First-principles data

C4 Hf3 Ta1 [P4/mmm, #123] by PET-MAD-S 1.6 (machine-learned potential) → mean atomic volume 12.1 Å3/atom